* K2TeS4 (C2/m, monoclinic): r2SCAN+rVV10 number of 3p electrons per sulfur atom in filled states 4.5, sulfur 3p band centre (filled states only, valence band top at zero) -3.01 eV
* PdNiLaSbAs (P4/nmm, tetragonal): DFT-r2SCAN number of 4d electrons per palladium atom in filled states 9.3, centroid of the occupied Pd 4d PDOS (EF = 0) -3.25 eV, number of 5s electrons per antimony atom in filled states 1.5, centroid of the occupied Sb 5s PDOS (EF = 0) -10.14 eV, number of 5p electrons per antimony atom in filled states 3.5, centroid of the occupied Sb 5p PDOS (EF = 0) -3.50 eV
* Ti12Ga3Al (P4/mmm): DFT-r2SCAN number of 3p electrons per aluminum atom in filled states 2.6, centroid of the occupied Al 3p PDOS (EF = 0) -2.50 eV
* Ga4AgPd (Fddd, orthorhombic): DFT-r2SCAN number of 4p electrons per gallium atom in filled states 2.0, centroid of the occupied Ga 4p PDOS (EF = 0) -3.77 eV
* LaZnInSe3 (Pnma): r2SCAN+rVV10 number of 5d electrons per lanthanum atom in filled states 1.8, number of 4f electrons per lanthanum atom in filled states 0.2, lanthanum 4f band centre (filled states only, valence band top at zero) -1.78 eV, number of 3d electrons per zinc atom in filled states 10, zinc 3d band centre (filled states only, valence band top at zero) -7.17 eV, number of 5s electrons per indium atom in filled states 1.9
* OsAlCoO6 (P-31c, trigonal): r2SCAN+U number of 3d electrons per cobalt atom in filled states 7.1, centroid of the occupied Co 3d PDOS (EF = 0) -3.27 eV, number of 3p electrons per aluminum atom in filled states 0.6, centroid of the occupied Al 3p PDOS (EF = 0) -5.62 eV, number of 5d electrons per osmium atom in filled states 4.9, centroid of the occupied Os 5d PDOS (EF = 0) -5.97 eV
* ZnCu3Zr2 (P6_3/mmc, hexagonal): DFT-r2SCAN number of 4d electrons per zirconium atom in filled states 3.3, centroid of the occupied Zr 4d PDOS (EF = 0) -1.74 eV, number of 3d electrons per copper atom in filled states 9.7, centroid of the occupied Cu 3d PDOS (EF = 0) -3.17 eV, number of 3d electrons per zinc atom in filled states 9.9, centroid of the occupied Zn 3d PDOS (EF = 0) -7.23 eV
* NpInI6 (C2, monoclinic): r2SCAN+rVV10 number of 5s electrons per indium atom in filled states 1.1, indium 5s band centre (filled states only, valence band top at zero) -6.30 eV, number of 5p electrons per indium atom in filled states 1.7, number of 6d electrons per neptunium atom in filled states 1.8, number of 5f electrons per neptunium atom in filled states 4.2, neptunium 5f band centre (filled states only, valence band top at zero) -0.32 eV
* BaEuZnS3 (Cmcm): r2SCAN+rVV10 number of 5p electrons per barium atom in filled states 6.0, centroid of the occupied Ba 5p PDOS (EF = 0) -14.45 eV, number of 5d electrons per europium atom in filled states 1.6, number of 4f electrons per europium atom in filled states 6.9, centroid of the occupied Eu 4f PDOS (EF = 0) -0.21 eV, number of 3d electrons per zinc atom in filled states 10
* FeCs2Te2 (Ibam, orthorhombic): r2SCAN+rVV10 number of 5p electrons per cesium atom in filled states 6.0, cesium 5p band centre (filled states only, valence band top at zero) -9.22 eV, number of 3d electrons per iron atom in filled states 6.5, iron 3d band centre (filled states only, valence band top at zero) -2.96 eV, number of 5s electrons per tellurium atom in filled states 1.8, tellurium 5s band centre (filled states only, valence band top at zero) -10.69 eV
* Au4Al3Sn (Pmm2): DFT-r2SCAN number of 5p electrons per tin atom in filled states 2.6, centroid of the occupied Sn 5p PDOS (EF = 0) -4.32 eV
* ZnZrHf (I4mm, tetragonal): DFT-r2SCAN number of 5d electrons per hafnium atom in filled states 3.2, centroid of the occupied Hf 5d PDOS (EF = 0) -1.75 eV, number of 4d electrons per zirconium atom in filled states 3.2, centroid of the occupied Zr 4d PDOS (EF = 0) -1.63 eV, number of 3d electrons per zinc atom in filled states 9.9, centroid of the occupied Zn 3d PDOS (EF = 0) -7.37 eV
* AlGaBa (C2, monoclinic): DFT-r2SCAN number of 5p electrons per barium atom in filled states 5.9, centroid of the occupied Ba 5p PDOS (EF = 0) -14.09 eV, number of 4s electrons per gallium atom in filled states 1.2, centroid of the occupied Ga 4s PDOS (EF = 0) -6.15 eV, number of 4p electrons per gallium atom in filled states 2.6, centroid of the occupied Ga 4p PDOS (EF = 0) -2.40 eV
* C1b AgMgAs: DFT-r2SCAN number of 4d electrons per silver atom in filled states 9.9, centroid of the occupied Ag 4d PDOS (EF = 0) -4.89 eV, number of 4s electrons per arsenic atom in filled states 1.8, centroid of the occupied As 4s PDOS (EF = 0) -11.43 eV, number of 4p electrons per arsenic atom in filled states 4.8, centroid of the occupied As 4p PDOS (EF = 0) -3.24 eV
* In5Ni2La4 (P2/m, monoclinic): DFT-r2SCAN number of 5s electrons per indium atom in filled states 1.2, centroid of the occupied In 5s PDOS (EF = 0) -5.33 eV, number of 5p electrons per indium atom in filled states 1.9, centroid of the occupied In 5p PDOS (EF = 0) -2.00 eV
* VMoPt4 (Pmmm): DFT-r2SCAN number of 3d electrons per vanadium atom in filled states 3.8, centroid of the occupied V 3d PDOS (EF = 0) -2.04 eV, number of 4d electrons per molybdenum atom in filled states 5.2, centroid of the occupied Mo 4d PDOS (EF = 0) -3.19 eV, number of 5d electrons per platinum atom in filled states 8.9, centroid of the occupied Pt 5d PDOS (EF = 0) -3.98 eV
* ScCrV2O6 (P1): r2SCAN+U number of 3d electrons per scandium atom in filled states 1.2, scandium 3d band centre (filled states only, valence band top at zero) -4.66 eV, number of 3d electrons per chromium atom in filled states 4.1, chromium 3d band centre (filled states only, valence band top at zero) -3.03 eV, number of 3d electrons per vanadium atom in filled states 3.1, vanadium 3d band centre (filled states only, valence band top at zero) -2.35 eV
* CuP4Se3I (Cmce, orthorhombic): r2SCAN+rVV10 number of 3d electrons per copper atom in filled states 9.7, copper 3d band centre (filled states only, valence band top at zero) -2.16 eV, number of 3p electrons per phosphorus atom in filled states 3.2, number of 4p electrons per selenium atom in filled states 4.2, number of 5p electrons per iodine atom in filled states 5.5, iodine 5p band centre (filled states only, valence band top at zero) -2.13 eV
* CoNiTe4 (C2/m, monoclinic): r2SCAN+rVV10 number of 3d electrons per nickel atom in filled states 8.8, centroid of the occupied Ni 3d PDOS (EF = 0) -2.58 eV, number of 3d electrons per cobalt atom in filled states 8.0, centroid of the occupied Co 3d PDOS (EF = 0) -1.75 eV, number of 5s electrons per tellurium atom in filled states 1.9, centroid of the occupied Te 5s PDOS (EF = 0) -11.69 eV
* SnPt3La (I4mm, tetragonal): DFT-r2SCAN number of 5s electrons per tin atom in filled states 1.4, centroid of the occupied Sn 5s PDOS (EF = 0) -8.24 eV, number of 5p electrons per tin atom in filled states 2.6, centroid of the occupied Sn 5p PDOS (EF = 0) -3.75 eV
* GaSrK2Br5 (Cmc2_1, orthorhombic): r2SCAN+rVV10 number of 3p electrons per potassium atom in filled states 6.0, potassium 3p band centre (filled states only, valence band top at zero) -13.42 eV, number of 4s electrons per gallium atom in filled states 1.9, gallium 4s band centre (filled states only, valence band top at zero) -3.31 eV, number of 4p electrons per gallium atom in filled states 0.9, number of 4p electrons per bromine atom in filled states 5.7
* Sc2CoIO8 (Cmmm, orthorhombic): DFT-r2SCAN number of 3d electrons per cobalt atom in filled states 6.8, cobalt 3d band centre (filled states only, valence band top at zero) -3.35 eV, number of 3d electrons per scandium atom in filled states 1.2, scandium 3d band centre (filled states only, valence band top at zero) -3.10 eV, number of 5p electrons per iodine atom in filled states 1.4, iodine 5p band centre (filled states only, valence band top at zero) -6.86 eV
* AlGa3Sc3 (C2/m, monoclinic): DFT-r2SCAN number of 3d electrons per scandium atom in filled states 1.8, centroid of the occupied Sc 3d PDOS (EF = 0) -1.45 eV, number of 4s electrons per gallium atom in filled states 1.1, centroid of the occupied Ga 4s PDOS (EF = 0) -6.62 eV, number of 4p electrons per gallium atom in filled states 2.6, centroid of the occupied Ga 4p PDOS (EF = 0) -2.55 eV
* Ni2Y3La2 (C2/m, monoclinic): DFT-r2SCAN number of 3d electrons per nickel atom in filled states 8.8, centroid of the occupied Ni 3d PDOS (EF = 0) -2.06 eV